First-principles data

Q: What does PBEsol give for the neutral point defect v(Mo) (site 3 of 3) in Mo3WC4 (Pmn21, No. 31) (relative to the pure elements, supercell of 32 atoms)?
A: The formation energy is 6.22 eV.